Computed values

| Formula | System | Theory | Remark | Result |
|---|---|---|---|---|
| perovskite SrHfO3 with 1 Mg for Sr in 8 formula units | stress-free, space group Pm, pseudocubic axes a ≤ b ≤ c, single domain at 0 K and fixed strain | DFT-LDA | not checked against measurements | permittivity between fields of ±1 MV/cm (along b) 25.8; polarization induced by 1 MV/cm (along b) 2.19 μC/cm²; energy density stored at 1 MV/cm (along b) 1.10 J/cm³ |
| rutile TiO2 with 1 Ba_Ti and 1 V_O per 16-f.u. cell | lowest-energy configuration found, relaxed to zero stress, space group P1, ideal rutile axes with a ≤ b, single domain at 0 K and constant strain | DFT-LDA | the same calculation in r2SCAN+rVV10 missed its lab check; the rutile cell is partly reconstructed; the rutile cell can't hold a distortion that may lower it; the cell is polar, so this may be a frozen ferroelectric's response; undoped rutile TiO2 comes out much too soft | permittivity between fields of ±1 MV/cm (along c) 79.1; polarization induced by 1 MV/cm (along c, in the stiffer sense) 6.72 μC/cm²; energy density stored at 1 MV/cm (along c, in the stiffer sense) 3.33 J/cm³; polarization induced by 1 MV/cm (along c, in the softer sense) 7.11 μC/cm²; energy density stored at 1 MV/cm (along c, in the softer sense) 3.59 J/cm³ |